{"compound": "Ru3Ge4", "space_group": "R-3m", "method": "vdW-DF-cx", "remark": "doubtful: the average over energy may be far from the value at the Fermi level itself, and can even change the other way", "density of states within about 0.2 eV of the Fermi level [states/eV per atom]": 0.524}